DFT results

- SiO2 (amorphous, free surface OH: 1.4 nm⁻²), etch step (*O)SiF3 + HF(g) + H2O(g) → *OH + H2O(g) + SiF4(g) (HF breaking the last Si-O back bond, with H2O as the proton's relay; once the site has reacted with 2 HF), initial d(Si-F) = 1.56, 1.57, 1.58 Å and d(Si-O) = 1.59 Å at the reacting Si, 1.59 Å bond broken, cell area 1.45 nm²: HSE06-D3(BJ)//r²SCAN+rVV10 (remark: one patch of a glass that a learned potential made; one site of one small amorphous model; the surface is metastable, as it has a lower form) calculated band gap of the thin slab before the reaction step, including surface states 7.06 eV, E_HOMO (slab, before reaction, vs. vacuum) -9.25 eV, lowest unoccupied level of the slab relative to the vacuum level before reaction -2.19 eV, calculated thin-slab E_gap incl. surface states after reaction and desorption of any volatile product 7.05 eV, slab HOMO energy vs. vacuum after reaction, with any gas-phase product removed -8.96 eV, slab LUMO energy vs. vacuum after reaction, with any gas-phase product removed -1.91 eV
- the gas-phase reaction Ti2Cl8 → 2 TiCl4: PBE0-D3(BJ) (remark: not checked against measurements) reaction enthalpy for dissociation at 298 K 12.9 kJ mol⁻¹, reaction entropy at 298 K and 1 bar 128 J/(mol K)
- sapphire (Al2O3), (O_{i}–H_{i}) defect complex, charge 0, spin 1/2, about C1 symmetry, nucleus: Al with 6 O at 1.84 to 2.06 Å, 1.89 Å from the atom with the most spin: DD-PBE0 on HSE06 geometries (remark: this charge is never the stable one; the isotropic part lacks core polarization) a_iso(²⁷Al) -13.5 MHz, axial part b of the aluminum-27 hyperfine interaction (A∥ = A_iso + 2b) 0.81 MHz
- amorphous indium gallium oxide with an atomic In:Ga ratio of 3:1, In atom (bonded to 5 O and 1 H; to 6 O without the defect; 2.17 Å from the defect) at an O vacancy holding one H (charge +1; as H on metal; the missing O was bonded to 3 In; nearest metals In at 2.0 Å, In at 2.1 Å, In at 2.2 Å, In at 3.7 Å and In at 3.7 Å): r2SCAN (remark: not checked against measurements; a learned potential made the glass; without the cell's charged background, about 0.2 eV higher per unit of positive charge; with the core hole its sign may differ) In 1s XPS binding energy shift (initial-state approximation) referenced to the mean of all In sites in the defect-free film 0.13 eV, change in the atom's initial-state In 1s binding energy on introducing the defect 0.62 eV
- Si-Si bond scission by HF2⁻(aq) across the SiF-Si dimer of the H-passivated Si9 cage cut from Si(100) to model silicon, 1 M etchant, 3 more waters treated explicitly, associative channel: r²SCAN-D4/SMD//B3LYP-D4 (remark: this method missed its lab check) overall free-energy barrier ΔG‡ (25 °C, largest climb from the reactants or any earlier minimum) 46.4 kJ mol⁻¹, log10 of the per-bond transition state theory rate in s⁻¹ at 25 °C in 1 M etchant 4.7
- Si-terminated IrSi(011) slab (axes b < a < c) carrying adsorbed CHCCCH: detailed balance with unit sticking on rev-vdW-DF2 (remark: this method missed its lab check on binding energies) log10 k_des (s⁻¹) at 200 °C -13.4, log10 k_des (s⁻¹) at 300 °C -7.8, log10 k_des (s⁻¹) at 400 °C -3.9
- amorphous In-Ga-Zn-O (In:Ga:Zn = 1:1:4), O atom (neighbours Ga at 1.87 Å (which has 4 O), Zn at 1.95 Å (4 O), Zn at 2.03 Å (5 O), Zn at 2.20 Å (5 O); 3.74 Å from the defect) at an O vacancy (charge +2; the missing O was bonded to 1 In, 1 Ga and 1 Zn; nearest metals Ga at 1.9 Å, In at 2.1 Å, Zn at 2.3 Å, Zn at 3.2 Å and Zn at 3.3 Å), 1 eV broadening, energies calibrated against the measured ZnO peak: r²SCAN with a full core hole (remark: such values missed their lab check; a learned potential made the glass; includes a lasting rearrangement of the glass) rising-edge energy at 0.25 Mb in the O K-edge absorption spectrum 532.44 eV, O K-edge absorption centroid position in the 528–548 eV window 538.87 eV, oxygen K-edge absorption peak energy (1st of 2 peaks) 534.5 eV, O K-edge photoabsorption peak location (no. 2 of 2) 544.8 eV
- (CH3)3CN/Mo(110), surface cell area 1.12 nm²: optB88-vdW//rev-vdW-DF2 (remark: not checked against measurements; a forced packing, past saturation) average formation energy per adsorbate at a coverage of 4.5 nm⁻², relative to gas-phase CH4, NH3 and H2 1.76 eV
- F–P bond cleavage in adsorbed PF on Ru(0001), leaving F* and P*: rev-vdW-DF2 (remark: not checked against measurements) surface reaction energy ΔE, each adsorbate in its own cell 0.04 eV
- Mn in fcc Rh (at the Σ3 (111)[1-10] coherent twin STGB), on Rh sites, solute coverage 1.33 atoms/nm²: PBEsol + Landauer transport (remark: the same calculation in r2SCAN missed its lab check on pure metals' clean boundaries; what a magnetic solute adds depends strongly on the functional; may not be converged) segregation-induced change in GB specific resistance 0.0413 fΩ m², area-specific resistance 0.119 fΩ m², mean electron reflection probability 20.8 %, Landauer conductance per unit cross-sectional area 1.742 ×10¹⁵ S/m²
- isolated Cu adatom on Ir(111) under 3% biaxial compressive strain: transition-state theory on RPBE with r²SCAN+rVV10's prefactor (remark: not checked against measurements) k_hop per path along the easiest direction (T = 25 °C) 1.7e+10 s⁻¹, k_hop per path along the easiest direction (T = 100 °C) 4.6e+10 s⁻¹
- gaseous Mo(C2H4)(CO), name: carbonyl(ethylene)molybdenum: binary-encounter-Bethe (BEB) theory on Hartree-Fock orbitals with an ωB97M-V threshold (remark: not checked against measurements; Hartree-Fock's electronic state may differ from DFT's; a ground state's spin is unsure) peak electron-impact TICS 14.0 Å², electron ionization (EI) cross-section peak energy 72 eV
- beta-Si3N4 (No. 176), (O_{i}–Mg_{Si}) defect complex, charge -2, atom: Mg with 4 N at 1.94 to 2.02 Å and 1 O at 2.04 Å, part of the defect: PBEsol ΔSCF on r²SCAN geometries (remark: such values missed their lab check, which had only other elements; the frozen core may make Mg's shifts 10 to 20% too large) Mg 2p core-level shift with respect to Mg_Si in the -2 charge state 0.21 eV
- hydroxylated monoclinic ZrO2(001), with 7.5 bridging OH per nm², reaction O-H* + Hf(NEtMe)4 → O-Hf(NEtMe)3* + HNEtMe (first ligand exchange), 1.07 nm² supercell: rev-vdW-DF2//r²SCAN+rVV10 (remark: r2SCAN+rVV10 missed its lab check on barriers) overall energy barrier including desorption (largest rise from any state to a subsequent one) 0.85 eV
- hydrogen-terminated Si-face 4H-SiC(0001) surface (one H on each surface Si), band of the bend of SiH bonded to three C (10 modes per cell) at the reacting site before the step Si-H* + MoO2Cl2 → Si-MoO2Cl* + HCl, cell area 1.0 nm²: PBEsol (remark: not checked against measurements) infrared band strength per cell for out-of-plane polarisation 0.0 km/mol
- wurtzite AlN with 16.7% Mg and 16.7% Sn on the cation sublattice, zero stress, one Al32Mg8Sn8N48 special quasirandom structure (SQS): r²SCAN+rVV10 static relative permittivity εr normal to c at constant strain 8.69, ε33^S (static) 10.25
- vapor-phase ligand metathesis of CuCl with SiH2Cl2 giving CuH and SiHCl3: ωB97M-V//ωB97X-D3(BJ) (remark: not checked against measurements) H(products) − H(reactants) at 298 K 25.5 kJ mol⁻¹, ΔG of reaction at 100 °C and 1 bar 30.7 kJ mol⁻¹, ΔG of reaction at 200 °C and 1 bar 31.9 kJ mol⁻¹, ΔG of reaction at 300 °C and 1 bar 33.1 kJ mol⁻¹, ΔG of reaction at 400 °C and 1 bar 34.2 kJ mol⁻¹
- Si(NH2)3(NHSiH3) + H2O2 reaction yielding SiH3(NH2) + Si(NH2)3(OOH) in water, purely implicit solvation in pure water, undissociated molecules at 1 M: ωB97M-V/C-PCM//B3LYP-D4 (remark: checked against only a few measurements) Gibbs free energy of reaction at 25 °C -28.7 kJ mol⁻¹
- two-atom system of uncharged Cu and Rb in free space, lowest-energy spin-unrestricted solution found: scalar-relativistic r²SCAN excess of α over β electrons at an interatomic distance of 0.6 Å 2, excess of α over β electrons at an interatomic distance of 0.7 Å 0.00, excess of α over β electrons at an interatomic distance of 0.8 Å 0.00, excess of α over β electrons at an interatomic distance of 0.9 Å 0.00, excess of α over β electrons at an interatomic distance of 1 Å 0.00, excess of α over β electrons at an interatomic distance of 1.1 Å 0.00
- alpha-Ga2O3 (No. 167), Zn_{Ga} center, [defect] = 1×10²⁰ cm⁻³, q = -1, ignoring scattering from mobile carriers: PBEsol (partly with r²SCAN force constants) + T-matrix and Boltzmann transport (remark: the same calculation in r2SCAN missed its lab check on dopants that give free carriers; the defect's scattering is probably a little low) mean phonon relaxation rate due to defect scattering at 1.5 THz 0.16 ns⁻¹, mean phonon relaxation rate due to defect scattering at 2 THz 0.53 ns⁻¹, mean phonon relaxation rate due to defect scattering at 3 THz 5.7 ns⁻¹, mean phonon relaxation rate due to defect scattering at 4 THz 23 ns⁻¹, mean phonon relaxation rate due to defect scattering at 6 THz 29 ns⁻¹, mean phonon relaxation rate due to defect scattering at 8 THz 67 ns⁻¹
- ZnO (P63mc) with Zr on 2.78% of the Zn sites (1.2×10²¹ cm⁻³), periodic array of neutral dopants, at the undoped r2SCAN lattice, no spin-orbit coupling: r2SCAN (remark: the same calculation in HSE06 missed its lab check) EF − EV 2.828 eV, shift of the absorption edge to higher energy 1.809 eV, electron optical mass 0.575 m_0, unscreened plasma frequency 2.38 eV
- gas-phase dissociative ionization e⁻ + AlH(SiMe3) → Al(SiMe3) + H⁺ + 2 e⁻: PBE0-D3(BJ)//ωB97X-D3(BJ) (remark: not checked against measurements) 0 K thermochemical limit for the reaction 16.00 eV
- FE HfO2(111) (Pca2_1) between (111)-oriented aluminum plates with no voltage across them, 6 cation planes thick, fcc Al strained to fit the film, abrupt single-domain model, polarization counted from cubic fluorite, at the interface that the polarization points away from: r²SCAN+rVV10 (remark: not checked against measurements) areal density of O(film)–Al(electrode) contacts 6.7 per nm², smallest interatomic separation between film-side O and electrode-side Al 1.81 Å, mean separation of film O and electrode Al atoms in contact across the interface 1.86 Å, areal density of Hf(film)–Al(electrode) contacts 22.3 per nm², smallest interatomic separation between film-side Hf and electrode-side Al 3.34 Å, mean separation of film Hf and electrode Al atoms in contact across the interface 3.42 Å
- AuAl2 (No. 225), vacancies created by randomly removing Au atoms, concentration 17% on the gold sublattice, 5.8 per 100 sites overall, frozen ions, orientationally averaged: r²SCAN + Kubo-Greenwood on PBEsol geometries (remark: not checked against measurements; spin-orbit coupling, which is left out, would probably raise it; many defects may have changed form on relaxing) residual resistivity ρ0 26.7 μΩ·cm, ratio of residual resistivity ρ0 to defect content 4.6 μΩ cm per % of sites